Simulation summary

Compound  Symmetry  Functional  Remark  Result
Li2Na2Cs4TeSe3  Fmm2  LDA  -  energy of mixing from Cs2NaLiTe2 and Cs2NaLiSe2 in the P-4m2 structure 9.280 meV/atom; hole mass (harmonic mean over directions) 0.890 m_e
LiNaCs2TeSe  I212121  B3LYP  doubtful: it includes the strain energy of another functional's geometry  energy of mixing from Cs2NaLiTe2 and Cs2NaLiSe2 in the P-4m2 structure 9.722 meV/atom